Within r²SCAN+rVV10 with HSE06 band edges, O on P's site in In7AlP8 (F-43m) (site 16e at 0.88 0.88 0.88, in the growth that favours it most) is found to have a formation energy with Fermi level in mid gap of 3.08 eV.